{"formula": "InTeSe3", "sg": "P21/m", "case": "electrons", "xc": "r²SCAN + spin-orbit coupling", "remark": "The undoped crystal's own electrons and holes change the coefficient by 10 μV/K or more up to 10²⁰ per cm³ at 300 K, up to 10²⁰ at 600 K and up to 10²¹ at 900 K, and the second set's often at heavier doping and lower temperature too. Those values, of which some even have their sign reversed, hang on the overlap, and on giving electrons and holes the same relaxation time. r2SCAN can close a real gap. HSE06 gives these bands no gap", "Seebeck coefficient at 600 K (doping 1e+18 per cm³) [μV/K]": 12, "Seebeck coefficient at 600 K (doping 1e+19 per cm³) [μV/K]": 12, "Seebeck coefficient at 600 K (doping 1e+20 per cm³) [μV/K]": 8, "Seebeck coefficient at 600 K (doping 1e+21 per cm³) [μV/K]": -12}
{"formula": "orthorhombic LaBiO3 (lanthanum bismuth oxide)", "sg": "Pnma, no. 62", "case": "p-type carriers", "xc": "HSE06 + spin-orbit coupling", "Seebeck coefficient at 600 K (doping 1e+18 per cm³) [μV/K]": 614, "Seebeck coefficient at 600 K (doping 1e+19 per cm³) [μV/K]": 417, "Seebeck coefficient at 600 K (doping 1e+20 per cm³) [μV/K]": 225, "Seebeck coefficient at 600 K (doping 1e+21 per cm³) [μV/K]": 77}